In₄Li₅, slab model of the (0001) surface, approx. thickness: 9 Å, orientation: {111} (parent cubic basis), substitution: Cd for outermost Li; DFT (PBEsol) (remark: doubtful); electronic density of states near the Fermi level (within about 0.2 eV) 0.231 states/eV per atom
Al₂Cu₂Rh₃Ni (Fmm2, orthorhombic); PET-OMat-S (machine-learned potential); vt (polycrystal) 2.522 km/s; θD from elastic constants 358.5 K
PaSb₂ (P4/nmm, tetragonal); MACE-MPA-0 (machine-learned potential); Voigt–Reuss–Hill shear modulus 38.45 GPa; aggregate Young's modulus Y (VRH) 99.68 GPa; c11 123.8 GPa; c12 85.74 GPa; c13 43.16 GPa; c33 143.2 GPa
hcp Cu; DFT (PBEsol); unit cell dimension a 2.531 Å; length of lattice vector c 4.132 Å; D_calc 9.203 g/cm³; mean nearest-neighbour distance 2.531 Å; shortest interatomic contact 2.531 Å; vs measured: Cu (Fm-3m): density 8940 kg/m³ (annealed)
Zn₆SeTe₅ (C2, monoclinic), (100) surface plane, t_film = 12.7 Å; r2SCAN meta-GGA; conduction band minimum below the vacuum level 3.3 eV
Sr2NF, (11-20) film, about 8 Å thick ({110} on the underlying cubic axes), with Cl for the outermost F; PBE+D3(BJ); conduction band minimum below the vacuum level 1.6 eV
Cu₂ZnCdMg₂O₆ (Cm, monoclinic); DFT (PBE); D_calc 4.870 g/cm³; mean nearest-neighbour distance 2.001 Å; unit cell dimension a 11.87 Å; b 3.394 Å; length of lattice vector c 7.961 Å; angle between the a and c axes of the conventional cell 107.2 deg
AlMn (Pm3̄m, cubic), Cu substituting for Al (CuAl), 1 in every 16 substituted; DFT (PBEsol); electronic density of states near the Fermi level (within about 0.4 eV) 0.889 states/eV per atom; spin polarisation near the Fermi level -68.20 %; net spin magnetic moment per cell 31.26 μ_B; maximum site-projected spin moment 2.074 μ_B
HfSe2, sheet; DFT (PBEsol); conduction band minimum below the vacuum level 5.0 eV
In₄GaB₃Al₂Sb₁₀ (C2, monoclinic); DFT-LDA (remark: doubtful: it includes the strain energy of another functional's geometry); ΔHf 0.2 eV/atom
4H-CdI₂, nanosheet, thickness of 2 layers; PBE+D3(BJ); mean nearest-neighbour distance 2.999 Å; thickness between the outermost atoms 10.33 Å; average layer-to-layer distance 6.861 Å
Sn₂ZnPt (P3̄m1, trigonal), (101̄0) surface plane, t_film = 7.6 Å; DFT (PBEsol); electronic density of states near the Fermi level (within about 0.2 eV) 0.610 states/eV per atom
CaSr₂F₆ (P3̄m1, trigonal), (112̄0) surface plane, t_film = 5.9 Å; DFT-LDA; valence band maximum below the vacuum level 6.6 eV
chalcopyrite GaInP₂ (I4̄2d, tetragonal), (110) surface plane, t_film = 6.0 Å; vdW-DF2; conduction band minimum below the vacuum level 4.8 eV
CoReP (Pnma, orthorhombic), (010) surface plane, t_film = 7.5 Å; DFT (PBEsol); surface energy per unit area 2.6 J/m²
Cu₂InSb (P6̄m2, hexagonal); r²SCAN+rVV10; ΔHf 0.0 eV/atom
Ga₃InP₄ (R3m, rhombohedral), neutral Ga-on-P antisite defect (GaP) (site 3 of 4), 32-atom host supercell; DFT (PBEsol); calculated widest band gap in the vicinity of the Fermi level 0.348 eV; calculated E_gap (HOMO-LUMO) 0.000 eV
Sn₄Ag₄AuCu₇ (P4̄3m, cubic); optB88-vdW; electronic density of states near the Fermi level (within about 0.4 eV) 0.230 states/eV per atom
NiCoI₄ (C2/m, monoclinic), nanosheet, thickness of 2 layers; rev-vdW-DF2; WF 5.0 eV
SnTiSe₄ (P2/m, monoclinic); PBE+D3(BJ); unit cell dimension a 5.824 Å; b 3.637 Å; length of lattice vector c 6.592 Å; D_calc 5.737 g/cm³; mean nearest-neighbour distance 2.596 Å; angle between the a and c axes of the conventional cell 90.31 deg
PdS₂ (Pbca, orthorhombic), (010) surface plane, t_film = 11.2 Å; DFT (PBEsol); surface energy per unit area 0.7 J/m²
Fe₂PBr (P4mm, tetragonal); DFT-LDA (remark: doubtful: it includes the strain energy of another functional's geometry); ΔHf -0.1 eV/atom
layered hexagonal AlN, (112̄0) surface plane, t_film = 5.0 Å; DFT (PBE); valence band maximum below the vacuum level 5.1 eV; vs measured: AlN (P63mc): ionisation energy 9.5 eV (air-exposed epitaxial film, unchanged after sputter and anneal, synchrotron ARUPS)
beta-MgCl₂, nanosheet, 1L nanosheet; rev-vdW-DF2; cleavage energy 0.2 J/m²
SnSiO₄ (Cmmm, orthorhombic), (010) surface plane, t_film = 16.1 Å; HSE06@PBE; calculated minimum direct energy gap 3.475 eV
MoWVSi₆ (Fmm2, orthorhombic), (100) surface plane, t_film = 4.5 Å; DFT (PBEsol); WF 4.5 eV
ZnMg₂O₃ (I4/mmm, tetragonal), (001) surface plane, t_film = 6.3 Å; DFT (PBE); conduction band minimum below the vacuum level 2.4 eV
1T-TiSe₂ (P3̄m1, trigonal), In substituting for Ti (InTi), 1 in every 9 substituted; rVV10; substitution energy 3.0 eV
Ge3Si3N8 (P-6), O substituting for N (next to 3 Ge), 1 in 16; DFT-LDA (remark: doubtful); net spin magnetic moment per cell 0.000 μ_B; maximum site-projected spin moment 0.000 μ_B
Al₅Co (P2/m, monoclinic), neutral Al vacancy (VAl) (next to 8 Al and 4 Co), 36-atom host supercell; DFT (PBEsol); average outward displacement of the defect's nearest neighbors -0.060 Å; largest displacement of a host atom 0.559 Å
Ni₉PtFe₂ (P3̄m1, trigonal), (0001) surface plane, t_film = 12.4 Å; DFT (PBE); electronic density of states near the Fermi level (within about 0.2 eV) 1.130 states/eV per atom; spin polarisation near the Fermi level -69.56 %; maximum site-projected spin moment 3.075 μ_B
TaScO₄ (Cmc2₁, orthorhombic); DFT-LDA; V/N 12 A^3/atom